Calculated properties

Task: estimate the transition-state theory on ωB97M-V//r2SCAN+rVV10 with a CCSD(T) cluster correction result for the etch step (*Si)2(*SiH)Si(OH) + HCl(g) → (*Si)(*SiH)SiCl(OH) + *SiH (HCl breaking the Si-Si back bond) on Si(100)-(2×1), with one OH and one H on each dimer, and every OH on the same side of the row (1.18 nm² cell) (remark: r2SCAN+rVV10 missed its lab check on barriers; a lower path may exist).
Answer: lg(r/s⁻¹) per free surface site at 25 °C, starting from the gas at a pressure of 1 Torr -30.5, lg(r/s⁻¹) per free surface site at 250 °C, starting from the gas at a pressure of 1 Torr -16.1, lg(r/s⁻¹) per free surface site at 600 °C, starting from the gas at a pressure of 1 Torr -8.4, log10 of the rate constant (s⁻¹) from the adsorbed state at 25 °C -27.3, log10 of the rate constant (s⁻¹) from the adsorbed state at 250 °C -10.0 and log10 of the rate constant (s⁻¹) from the adsorbed state at 600 °C -0.7

Q: What does r2SCAN with HSE06 band edges give for a germanium-for-yttrium substitution in YAG (yttrium aluminium garnet) (Ia-3d) (in the growth that favours it most, with chemical potentials relative to the elements of 0 eV for Ge and -5.75 eV for Y) (remark: not checked against measurements)?
A: The charge-state +1 formation energy (E_F at the VB maximum) is -0.49 eV, the charge-state 0 formation energy (E_F at the VB maximum) is 2.77 eV, the charge-state -1 formation energy (E_F at the VB maximum) is 5.97 eV and the midgap formation energy is 2.63 eV.

Q: What does a mean-field microkinetic model on rev-vdW-DF2 (worse than guessing on published processes) give for thermal ALD of Ir on Ir(111) from Ir(acac)3, then HCOOH (doses: 10 Pa for 2 s then 100 Pa for 10 s, with 5 s purges, acac: acetylacetonate) (remark: this model missed its lab check; the model has no sink for the precursor's carbon, so any that stays limits growth; no sign that the precursor is stable; the precursor may go on decomposing, so the real window may end far lower; the film may be impure)?
A: The upper edge of the ALD window within the scanned range of 50 to 400 °C is 400 °C.

Task: estimate the r2SCAN with a full core hole result for an O atom (neighbours Ga at 1.86 Å (which has 4 O), Zn at 1.91 Å (4 O), In at 2.13 Å (3 O); 3.41 Å from the defect) at an O vacancy (charge 0; the missing O was bonded to 1 In, 1 Ga and 2 Zn; nearest metals In at 1.5 Å, Zn at 2.2 Å, Zn at 2.3 Å, Ga at 2.7 Å and Zn at 3.5 Å) in amorphous mixed oxide of indium, gallium and zinc in the atomic proportions 1:1:2 (1 eV broadening, energy scale calibrated to ZnO's measured peak) (remark: such values missed their lab check; a learned potential made the glass).
Answer: X-ray absorption onset E_onset at the O K edge (0.25 Mb criterion) 532.09 eV, centre of gravity of the oxygen K-edge X-ray absorption spectrum over 528–548 eV 538.50 eV, position of the 1st of 4 absorption peaks at the O K edge 534.7 eV, photon energy of O K-edge absorption peak 2 of 4 537.1 eV, position of the 3rd of 4 oxygen K-edge X-ray absorption peaks 542.4 eV and O K-edge XANES peak energy (peak 4 of 4) 546.0 eV